First-principles data

compound, functional, remark, computed insulator band gap [eV]
amorphous Nd2O3 on Si, dielectric-dependent PBE0, a learned potential made the glass; this method failed its lab check; 4f levels left out, 4.952
a-Hf0.7Si0.3O1.45N0.36/4H-SiC stack, dielectric-dependent PBE0, a learned potential made the glass, 5.270
a-Al2O3/1L MoTe2 stack, dielectric-dependent PBE0, a learned potential made the glass; this method failed its lab check, 7.250
amorphous La0.6Si0.4O1.7 on GaN, dielectric-dependent PBE0, a learned potential made the glass, 6.510
a-CaZrO3/Ge stack, dielectric-dependent PBE0, a learned potential made the glass; this method failed its lab check, 5.852
a-SiO2/1L MoSe2 stack, dielectric-dependent PBE0, a learned potential made the glass; this method failed its lab check, 9.830
a-Tb0.7Zr0.3O1.65/GaAs stack, dielectric-dependent PBE0, a learned potential made the glass; this method failed its lab check; 4f levels left out, 5.709
a-Hf0.6Zr0.4O2/SiGe3 stack, dielectric-dependent PBE0, a learned potential made the glass; this method failed its lab check, 5.797
a-Sc0.9Mg0.1O1.24N0.14/GaP stack, dielectric-dependent PBE0, a learned potential made the glass; this method failed its lab check, 4.809
a-Sc0.6Si0.4O1.7/4H-SiC stack, dielectric-dependent PBE0, a learned potential made the glass, 7.045
a-Be0.6Zr0.4O1.4/InP stack, dielectric-dependent PBE0, a learned potential made the glass; this method failed its lab check, 6.447
amorphous AlN on monolayer WSe2, dielectric-dependent PBE0, a learned potential made the glass; this method failed its lab check, 3.638